{"formula": "hexagonal CrMoC2", "sg": "P6_3/mmc, #194", "case": "+1% biaxial strain in the (0001) plane", "xc": "LAK", "remark": "doubtful: the average over energy may be far from the value at the Fermi level itself, and can even change the other way", "density of states N(E) averaged over approximately E_F ± 0.2 eV [states/eV per atom]": 0.297}
{"formula": "cubic AuPt3", "sg": "Pm-3m, #221", "xc": "r²SCAN", "density of states N(E) averaged over approximately E_F ± 0.2 eV [states/eV per atom]": 0.935, "average v_F [10⁵ m/s]": 4.389}
{"formula": "rock-salt AgF", "case": "+1.2% uniaxial strain along [001]", "xc": "optB88-vdW", "remark": "doubtful", "density of states N(E) averaged over approximately E_F ± 0.2 eV [states/eV per atom]": 0.136}
{"formula": "hexagonal Ni2LaSi3", "sg": "P6/mmm, #191", "case": "+1.6% biaxial strain in the (0001) plane", "xc": "GGA-PBEsol", "density of states N(E) averaged over approximately E_F ± 0.2 eV [states/eV per atom]": 0.473, "energy difference ΔE with respect to the unstrained lattice [meV/atom]": 5.487, "average in-plane stress (tensile positive) [GPa]": 3.702}
{"formula": "ReSeTe", "case": "sheet", "xc": "GGA-PBEsol", "density of states N(E) averaged over approximately E_F ± 0.2 eV [states/eV per atom]": 0.801}
{"formula": "orthorhombic NiGe", "xc": "AM05", "density of states N(E) averaged over approximately E_F ± 0.2 eV [states/eV per atom]": 0.300}
{"formula": "tetragonal AuCs2PCl6", "sg": "P4/mmm, #123", "xc": "PBEsol+D3(BJ)", "remark": "doubtful: the k-mesh, or the interpolation on it, may be too coarse", "density of states N(E) averaged over approximately E_F ± 0.2 eV [states/eV per atom]": 0.132}
{"formula": "rock-salt TbN", "xc": "r²SCAN", "remark": "doubtful", "density of states N(E) averaged over approximately E_F ± 0.2 eV [states/eV per atom]": 0.397, "spin polarization near the Fermi level [%]": -81.45}
{"formula": "Bi3N5", "sg": "Imm2", "xc": "GGA-PBE", "remark": "doubtful", "density of states N(E) averaged over approximately E_F ± 0.2 eV [states/eV per atom]": 0.371}
{"formula": "orthorhombic PdPb2O3", "sg": "Immm, #71", "xc": "LDA", "density of states N(E) averaged over approximately E_F ± 0.2 eV [states/eV per atom]": 0.147}
{"formula": "hexagonal V2TaN3", "sg": "P-6m2, #187", "case": "on the lattice of TaNb2N3", "xc": "RPBE", "remark": "doubtful", "density of states N(E) averaged over approximately E_F ± 0.2 eV [states/eV per atom]": 0.127}
{"formula": "delta-WN", "case": "-0.75% uniaxial strain along [11-20]", "xc": "GGA-PBE", "density of states N(E) averaged over approximately E_F ± 0.2 eV [states/eV per atom]": 0.521, "average v_F [10⁵ m/s]": 6.999, "energy difference ΔE with respect to the unstrained lattice [meV/atom]": 0.895, "longitudinal stress in uniaxial tension (+) or compression (−) [GPa]": -3.884}
{"formula": "HfCoNiSi6", "sg": "P3m1", "case": "at 2.5 GPa", "xc": "GGA-PBE", "density of states N(E) averaged over approximately E_F ± 0.2 eV [states/eV per atom]": 0.214}
{"formula": "cubic Co4HfSc", "sg": "F-43m, #216", "xc": "rev-vdW-DF2", "density of states N(E) averaged over approximately E_F ± 0.2 eV [states/eV per atom]": 1.091}
{"formula": "Mn3Co3Pt2", "sg": "P4mm", "xc": "LDA", "remark": "not the ground state", "density of states N(E) averaged over approximately E_F ± 0.2 eV [states/eV per atom]": 1.183, "spin polarization near the Fermi level [%]": -28.46, "largest single-site spin moment (m_max) [μB]": 3.402}
{"formula": "rhombohedral ordered Hf0.25Ti0.75N", "sg": "R-3m, #166", "case": "+2% uniaxial strain along [0001]", "xc": "GGA-PBEsol", "density of states N(E) averaged over approximately E_F ± 0.2 eV [states/eV per atom]": 0.369, "energy difference ΔE with respect to the unstrained lattice [meV/atom]": 4.791, "longitudinal stress in uniaxial tension (+) or compression (−) [GPa]": 8.023}
{"formula": "SrCoNO2", "sg": "P4/mmm", "case": "+2.4% uniaxial strain along [110]", "xc": "GGA-PBEsol", "density of states N(E) averaged over approximately E_F ± 0.2 eV [states/eV per atom]": 0.733, "largest single-site spin moment (m_max) [μB]": 0.371, "energy difference ΔE with respect to the unstrained lattice [meV/atom]": 4.098, "longitudinal stress in uniaxial tension (+) or compression (−) [GPa]": 5.206}
{"formula": "trigonal GaCu4Co3", "sg": "P3m1, #156", "xc": "revPBE", "density of states N(E) averaged over approximately E_F ± 0.2 eV [states/eV per atom]": 0.580, "spin polarization near the Fermi level [%]": -44.76, "largest single-site spin moment (m_max) [μB]": 1.614}
{"formula": "NiAs-type PbPt", "xc": "r²SCAN", "density of states N(E) averaged over approximately E_F ± 0.2 eV [states/eV per atom]": 0.459}
{"formula": "hexagonal W4VN5", "sg": "P-6m2, #187", "xc": "GGA-PBE", "density of states N(E) averaged over approximately E_F ± 0.2 eV [states/eV per atom]": 0.459}
{"formula": "rhombohedral Ru3FeNi4", "sg": "R-3m, #166", "case": "at 7.5 GPa", "xc": "LAK", "density of states N(E) averaged over approximately E_F ± 0.2 eV [states/eV per atom]": 0.849, "spin polarization near the Fermi level [%]": -2.11, "largest single-site spin moment (m_max) [μB]": 3.127}
{"formula": "tetragonal AgRu", "sg": "P4/mmm, #123", "case": "on the lattice of RuIr", "xc": "GGA-PBE", "density of states N(E) averaged over approximately E_F ± 0.2 eV [states/eV per atom]": 1.440, "average v_F [10⁵ m/s]": 3.409}
{"formula": "cubic MgCNi3", "sg": "Pm-3m, #221", "case": "-0.8% biaxial strain in the (001) plane", "xc": "SCAN", "density of states N(E) averaged over approximately E_F ± 0.2 eV [states/eV per atom]": 0.838}
{"formula": "rhombohedral Co3Ru", "sg": "R-3m, #166", "xc": "optB88-vdW", "density of states N(E) averaged over approximately E_F ± 0.2 eV [states/eV per atom]": 1.380, "average v_F [10⁵ m/s]": 3.043, "spin polarization near the Fermi level [%]": -31.49, "largest single-site spin moment (m_max) [μB]": 1.559}